Simulation summary

Task: estimate the r2SCAN+rVV10 result for AlNb4Te4Se4(311) in F-43m (outermost layer TeSe (out of TeSe2), subsurface Al).
Answer: work function 5.00 eV

Task: estimate the r2SCAN meta-GGA result for V3PN(001) in Cmcm (outermost layer V, subsurface N).
Answer: work function 3.88 eV

Task: estimate the r2SCAN meta-GGA result for ZrCoGa(10-10) in P-62m (outermost layer a half-occupied layer of Ga, subsurface ZrCoGa).
Answer: work function 4.25 eV

Q: What does r2SCAN meta-GGA give for Sc3CS2(011) in Immm (outermost layer a half-occupied layer of S, subsurface Sc)?
A: The work function is 3.98 eV.

Q: What does r2SCAN meta-GGA give for DyRu2SiC(112) in Cmcm (outermost layer Ru, subsurface Si)?
A: The work function is 4.15 eV.

Task: estimate the r2SCAN meta-GGA result for VRh(100) in Cmmm (outermost layer 2 Rh, subsurface V).
Answer: work function 4.28 eV

Task: estimate the r2SCAN meta-GGA result for the (010) surface of Ca3Ru2O7 in P2/c (ending in 2 O over 2 O and 2 Ca).
Answer: work function 4.21 eV

Q: What does r2SCAN meta-GGA give for the (010) surface of V5W3 in Cmmm (ending in V3W over V2W2)?
A: The work function is 4.89 eV.

Task: estimate the r2SCAN+rVV10 result for Bi8Te3(10-11) in R-3m (outermost layer a half-occupied layer of Te, subsurface Bi, Bi, Te, Bi, Bi and Bi).
Answer: work function 4.29 eV

Task: estimate the r2SCAN meta-GGA result for the (110) surface of Mg3Ta2Al18 in Fd-3m (ending in Mg2TaAl4 over 3 Al).
Answer: work function 4.16 eV

Q: What does r2SCAN meta-GGA give for AlB2-type ScB2(10-11) (outermost layer B, subsurface Sc)?
A: The work function is 3.74 eV.
In experiments on ScB2 (P6/mmm), the work function is 2.8 eV (Richardson value, stabilized emission, thermionic emission).

Q: What does r2SCAN meta-GGA give for C15 YFe2(110) in Fd-3m (outermost layer a half-occupied layer of Fe, subsurface YFe)?
A: The work function is 3.56 eV.

Task: estimate the r2SCAN meta-GGA result for Fe2NiSi(100) in F-43m (outermost layer a half-occupied layer of FeSi, subsurface FeNi).
Answer: work function 4.32 eV

Q: What does r2SCAN meta-GGA give for Y5Sn3(10-10) in P63/mcm (outermost layer Y, subsurface Y and Sn)?
A: The work function is 2.86 eV.

Q: What does r2SCAN meta-GGA give for EuAuIn4(001) in Cmcm (outermost layer In, subsurface EuAuIn)?
A: The work function is 3.90 eV.

Task: estimate the r2SCAN meta-GGA result for the (101) surface of Ti6In2N in I4/mmm (ending in Ti over Ti2In).
Answer: work function 4.18 eV